| Crystal | Symmetry | System | Functional | Remark | Result |
|---|---|---|---|---|---|
| tetragonal ordered Sn0.25Ge0.75 | P-4m2, tetragonal | - | MACE-MPA-0 (machine-learned potential) | - | volume 26.1 Å³/atom |
| monoclinic InTaO4 | - | neutral Ta-site vacancy, 24-atom cell | DFT (PBE) | doubtful | max. atomic spin moment m_s 0.776 μB |
| rhombohedral ordered Sn0.2Si0.8C | R3m, rhombohedral | neutral Cu interstitial defect, 40-atom cell | r2SCAN meta-GGA | - | calculated largest E_g near the Fermi energy 1.259 eV; calculated energy gap between occupied and unoccupied states 0.000 eV |
| Zn2CdSb2P4 | P-42m | Ga substituting for Cd, 1 in 4 | PET-MAD-S 1.6 (machine-learned potential) | - | substitutional energy -0.04 eV |
| cubic Ag8SO3 | F-43m, cubic | - | HSEsol | doubtful: it includes the strain energy of another functional's geometry | alloy formation enthalpy from the Pn-3m parent compounds Ag2O and Ag2S 27.23 meV atom⁻¹ |
| hexagonal PtPb | P6_3/mmc, hexagonal | (10-10) face, 11.4 Å film | DFT (PBE) | - | surface energy per unit area 0.56 J m⁻² |
| Ti2W3CN4 | P3m1 | neutral Ti vacancy (site 1 of 2), 40-atom cell | optB88-vdW | - | DOS near E_F (about ±0.4 eV) 0.297 states/eV per atom |
| monoclinic PbSnO2Cl2 | Pc, monoclinic | - | optB88-vdW | doubtful: it includes the strain energy of another functional's geometry | E_form -1.34 eV per atom |